{"compound": "Hf₅TiN₅", "space_group": "C2/m", "system": "(100)-oriented surface, 9.4 Å thick film", "method": "HSEsol", "DOS within ~0.2 eV of E_F [states/eV per atom]": 0.351}
{"compound": "Ag₂CdGeSe₂Te₂", "space_group": "Fmm2", "method": "DFT (r2SCAN)", "lattice parameter a [Å]": 8.564, "unit-cell edge length b [Å]": 8.829, "lattice parameter c [Å]": 12.39}
{"compound": "Hf₃Ti₂C₅", "space_group": "C2/m", "system": "Ta(Ti) defect, 1-in-6 replacement", "method": "OFR2", "DOS within ~0.4 eV of E_F [states/eV per atom]": 0.159}
{"compound": "RbKBi₂O₄", "space_group": "C2", "system": "(100)-oriented surface, 13.1 Å thick film", "method": "DFT (PBEsol)", "surface energy [J/m²]": 0.41}